First-principles data

Calculations on the reaction phenol → C6H5O* + H* (by C-H scission, with the H going to the surface's N) on clean (100) surface of TiN (1.16 nm² cell) with RPBE//r2SCAN+rVV10 (remark: r2SCAN+rVV10 missed its lab check on barriers) yield a reaction barrier from the adsorbed state of 1.10 eV and a transition-state energy relative to the separated reactants of 1.45 eV.
With r2SCAN-D4//ωB97X-D3(BJ), we obtain for gaseous MeNHNH2 (name: methylhydrazine) an adiabatic ionization energy of 7.29 eV.
Calculations on B-substituted wurtzite AlN (16.7% cation-site substitution) (stress-free, one quasi-random Al40B8N48 cell) with r2SCAN meta-GGA (remark: not checked against measurements) yield an a of 3.022 Å and a cell length c of 4.849 Å.
With LAK on r2SCAN geometries, we obtain for a Zn atom (bonded to 4 O at 1.86 to 2.12 Å) in melt-quenched amorphous InGaZnO4 (quench rate 3 K/ps) (defect-free, quenched sample 1) (remark: such values missed their lab check; a learned potential made the glass) a ⁶⁷Zn quadrupole coupling C_Q (eQV_zz/h) of 33.5 MHz.
With rev-vdW-DF2, we obtain for Co(CO)3(NO) adsorbed on bare RuAl(110) (coverage 1.00 per nm², intact) (remark: the same calculation in r2SCAN+rVV10 missed its lab check; at best metastable, as a reacted form is lower in r2SCAN+rVV10) an adsorption energy (negative if bound) of -3.53 eV.
With DD-RSH-CAM, we obtain for As in an interstitial position (As_i) in monoclinic Al7InN8 (space group Cm) (an ordered alloy) (remark: a lower state may be missing; the guest may have taken a host atom's site; this method missed its lab check) a most positive stable charge state of 5 e.
Calculations on gaseous Al(hfac) (name: (hexafluoroacetylacetonato)aluminium) with ωB97X-D3(BJ) yield a ZPE correction of 1.849 eV.
With DFT (PBEsol), we obtain for a Ru-for-Si substitution (Ru_Si) in 4H-SiC (space group P63mc) (4H polytype, hexagonal (h) Si site, neutral) (remark: from a small supercell, whose images affect the defect strongly) an on-site IFC of Ru (softest axis) of 19.8 eV/Å², an on-site force constant of Ru along the intermediate principal axis of 19.8 eV/Å² and an on-site IFC of Ru (stiffest axis) of 20.6 eV/Å².
With LAK + Boltzmann transport with a constant mean free path, we obtain for ThCr2Si2-type Ir2YSi2 (r2SCAN structure) (remark: not checked against measurements) an orbital contribution to the transverse MR ratio (3-axis avg., B·λ = 100 T·nm) of 0.42 %, an orbital contribution to the transverse MR ratio (3-axis avg., B·λ = 1000 T·nm) of 16 %, a longitudinal Lorentz-force magnetoresistance Δρ/ρ0 (three-axis mean, B × mean free path = 100 T nm) of 0.25 % and a longitudinal Lorentz-force magnetoresistance Δρ/ρ0 (three-axis mean, B × mean free path = 1000 T nm) of 11 %.
With rev-vdW-DF2, we obtain for the band of the Si-O stretch of OH bonded to Si (mixed with the motion of the slab's own bonds; the lower in wavenumber of 2 such; one mode per cell) at the reacting site after the step O-H* + Mo(NtBu)2(NMe2)2 → O-Mo(NtBu)2(NMe2)* + HNMe2 on SiO2(101) (α-cristobalite, 4.9 single silanols/nm²) (1.6 nm² cell) (remark: not checked against measurements; the product may have lower forms) an IIR per cell (E ⊥ surface) of 19 km/mol.
With B2GP-PLYP-D3(BJ)//ωB97X-D3(BJ), we obtain for the SiCl3⁺ + H + 2e⁻ channel in electron ionization of gaseous SiHCl3 (remark: not checked against measurements) a thermochemical reaction threshold ΔE(0 K) of 11.64 eV.
Calculations on an unsupported (100) film with a thickness of 1.75 nm, made of cubic CoSi (space group P213) (32 atomic layers, both faces Co/Si-terminated and cut 0.87 Å above the next Co/Si layer, 300 K, current along the more conductive in-plane <100> axis, by projection on atomic spheres) with r2SCAN meta-GGA (remark: magnetic here, unlike the bulk, perhaps spuriously; functionals differ widely on its moments) yield a relative contribution of atomic layer 7 from the top (silicon) to the ballistic conductance of 0.5 %, a relative contribution of atomic layer 8 from the top (cobalt) to the ballistic conductance of 5.2 %, a relative contribution of atomic layer 9 from the top (cobalt) to the ballistic conductance of 4.8 %, a relative contribution of atomic layer 10 from the top (silicon) to the ballistic conductance of 0.2 %, a relative contribution of atomic layer 11 from the top (silicon) to the ballistic conductance of 0.2 % and a relative contribution of atomic layer 12 from the top (cobalt) to the ballistic conductance of 3.5 %.